Calculated properties

compound	space group	system	theory	remark	result	measured
Ag₂SnS₂Se	Cmc2₁, no. 36	-	r²SCAN	-	computed band gap 0.46 eV	-
magnesium boride MgB₄	Pnma, no. 62	-	HSE06	-	computed band gap 0.69 eV	-
cesium antimonide Cs₂Sb	Pnma, no. 62	(010) surface, 9.5 Å film	r²SCAN	doubtful: the k-mesh, or the interpolation on it, may be too coarse	ionization potential 1.63 eV	-
intermetallic Ag₃In₇Sn₂	P3m1, no. 156	neutral interstitial hydrogen atom, 36-atom cell, from the pure elements	r²SCAN	doubtful: it includes the strain energy of another functional's geometry	formation energy 0.83 eV	-
intermetallic YAuIn	P31m, no. 157	-	r²SCAN	-	density of states within about 0.4 eV of the Fermi level 0.397 states/eV per atom	-
yttrium iron silicide YFeSi	P4/nmm, no. 129	-	AM05	doubtful: it includes the strain energy of another functional's geometry	formation energy -0.71 eV per atom	-
SrPdIn4	Cmcm	-	HSE06	-	computed band gap 0.00 eV	-
intermetallic Y₂Pt₂In₃ (110) surface	C2/m, no. 12	11.9 Å film	HISS+SOC	-	density of states within about 0.2 eV of the Fermi level 0.478 states/eV per atom	-
BiSbTe₂Se	-	neutral tellurium-on-selenium antisite (next to 3 Sb) in a sheet, 20-atom cell	r²SCAN	doubtful	electron affinity 4.39 eV	-
RbMgBO₃	P2₁3, no. 198	neutral oxygen monovacancy, 24-atom cell	r²SCAN	-	median energy of the optical transitions 11.62 eV	-
intermetallic Ti₂Sn	-	(101̄0) surface slab, about 8 Å thick, with Si for the outermost Sn	r²SCAN	-	computed band gap 0.00 eV	-
cadmium zinc telluride CdZnTe₂	R3m, no. 160	neutral tellurium monovacancy (site 5 of 8), 48-atom cell, from the pure elements	GGA-PBEsol	-	formation energy 2.39 eV	-
Cu3Au-type MnPd₃	-	-	HSE06	-	density of states within about 0.4 eV of the Fermi level 0.489 states/eV per atom; spin polarisation near the Fermi level -54.41 %; largest spin moment on one atom 4.447 μB	MnPd3 (long-period Cu3Au-type superlattice, I4/mmm): ordered moment 4.1 μB (powder, for Mn, neutron diffraction)
Pb3Sn2Se5	R-3m	(11-20) surface, 6.4 Å film	GGA-PBEsol	-	work function 4.16 eV	-
TiPt2Al	P4/mmm	neutral Ti vacancy, 32-atom cell	r²SCAN	-	density of states within about 0.4 eV of the Fermi level 0.664 states/eV per atom	-
magnesium niobium sulfide MgNb₂S₄	Pnnm, no. 58	(100) surface, 5.7 Å film	GGA-PBEsol	-	electron affinity 3.79 eV	-